| compound | symmetry | case | functional | remark | result | observed |
|---|---|---|---|---|---|---|
| NbO5Ta | P2/m | Nb_i×, supercell size: 28 atoms | r2SCAN | - | largest atomic shift in the host crystal 0.540 Å | - |
| Mg5SrY4 | P4/mmm | - | r2SCAN | - | DOS within ~0.4 eV of EF 0.937 states/eV per atom | - |
| As2GeTe4 | R-3m | nanosheet, 2 ML | TASK | - | VBM depth below vacuum 4.5 eV | - |
| Al2Si2Yb(11-20) surface | P-3m1 | 16.5 Å thick | MS-PBEl | - | vacuum work function 3.8 eV | - |
| La2IrAu3Ga4 | C222 | Pt substituting for Au (5-fold site), 1 in 9 | PBEsol | - | energy of substitution -0.8 eV | - |
| MgMnC2O6 | R-3 | S substituting for O, 1 in 18 | PBEsol+DMFT | - | maximum long-time d-shell magnetic moment in the paramagnetic phase 4.885 μ_B; largest equal-time local magnetic moment of any d shell 4.896 μ_B | - |
| ferroelectric LiO3Ta | - | Hf_Li, substituted fraction x = 1/8 | PBEsol | - | a 5.193 Å; c-axis lattice parameter 13.88 Å; mean dopant–neighbour distance over the 6 closest atoms 2.130 Å; relative change in mean atomic volume 2.900 % | - |
| PtRu6Ta5(010) surface | Immm | 10.2 Å thick | HSE12s | - | calculated bandgap 0.0 eV | - |
| B2 AlPd | - | Zr_Pd, substituted fraction x = 1/16 | PBEsol | doubtful | energy of substitution 2.1 eV | - |
| NNi3Pd | Cm | V_N× (4-fold site), supercell size: 30 atoms | optPBE-vdW | doubtful: the average over energy may be far from the value at the Fermi level itself, and can even change the other way | DOS within ~0.4 eV of EF 1.326 states/eV per atom | - |
| MoS5SeTa2 | Cm | nanosheet, 2 ML | HSE06+D3(BJ) | - | calculated bandgap 0.0 eV | - |
| Cs2PdTeO6 | P-3m1 | - | vdW-DF2 | - | electron effective mass m* 4.54 m_e | - |
| Se8SnTaZr2 | - | V_Se× (site 4 of 8) in a sheet, supercell size: 36 atoms | PBEsol | doubtful | vacuum work function 5.1 eV | - |
| SnSSe | P63mc | - | CHGNet 0.3.0+D3(BJ) (machine-learned potential) | - | cell volume per atom 24 Å3/atom | - |
| Hf2Se8SnZr | P3m1 | S_Se (site 2 of 8), substituted fraction x = 1/24 | rev-vdW-DF2 | doubtful: it includes the strain energy of another functional's geometry | energy of substitution -0.5 eV | - |
| Cd4S4SeZn | Cm | V_Cd× (site 3 of 4), 30-atom cell, μi = μi(pure element) | HSE06 | doubtful: it includes the strain energy of another functional's geometry | E_f 5.2 eV | - |
| AlGeSc | I4/mmm | - | HSE06 | - | calculated bandgap 0.0 eV | - |
| CGe5Si2 | Pm | Sb_Ge (site 3 of 5), substituted fraction x = 1/20 | BEEF-vdW | - | DOS within ~0.4 eV of EF 0.119 states/eV per atom | - |
| Be2SnSiSb4 | I-4 | - | PBEsol | - | cell volume per atom 26 Å3/atom | - |
| RbSrSb | P4/nmm | (101) surface, 9.3 Å film | LDA | doubtful: it includes the strain energy of another functional's geometry | surface energy per unit area 0.4 J/m² | - |
| BiNaRbTl | - | thin film exposing the (11-20) face, ~11 Å thick, indexed on the ordered crystal's axes, outermost Na replaced by Li | PBEsol | - | average nearest-neighbor distance 3.110 Å; out-of-plane distance between the outermost atoms 8.521 Å; minimum distance d_min from a substitution site to any atom in the rest of the slab 2.747 Å | - |
| IrMo3PtRu | Amm2 | Mo_Ir× (site 1 of 2), supercell size: 36 atoms | PBEsol | - | DOS within ~0.4 eV of EF 0.788 states/eV per atom | - |
| In8S7Se | Pm | Br_S (site 1 of 7), substituted fraction x = 1/14 | r2SCAN+D3(BJ)-ATM | - | energy of substitution 0.9 eV | - |
| CoFeNi3(010) surface | Cmcm | 17.3 Å thick | WC | - | magnetic moment 1.3 μ_B/atom | - |
| NdSb2O4I | P4/mmm | - | HSE06 | - | calculated bandgap 1.4 eV | - |
| As2Ni2U(100) surface | P4/nmm | 4.1 Å thick | PBEsol+SOC | doubtful | surface energy per unit area 1.0 J/m² | - |
| Al2NbO8Ta | P2 | - | HSE06 | - | calculated bandgap 4.9 eV | - |
| Cs4Li2Na2SeTe3 | Fmm2 | - | PBEsol | - | static k value 10 | - |
| AlAs8Ga7 | R3 | - | HSE06 | - | calculated occupied-unoccupied gap 0.187 eV | - |
| FePt3 | P4/mmm | Ti substituting for Pt (site 2 of 2), 1 in 24 | PET-OMat-S (machine-learned potential) | - | energy of substitution -2.1 eV | - |
| ilmenite-type O3TiZn | - | - | LC-ωPBE | - | calculated widest DOS gap near the Fermi level EF 10.17 eV; calculated occupied-unoccupied gap 10.17 eV | band gap = 3.1 eV |
| Cd3MgSSeTe2 | Cm | - | r2SCAN | - | K0 47 GPa | - |